DFT results

When the SeSn3Te2(11-20) surface (P-3m1, #164) (8.7 Å film) is calculated with r²SCAN, the surface energy is 0.21 J/m².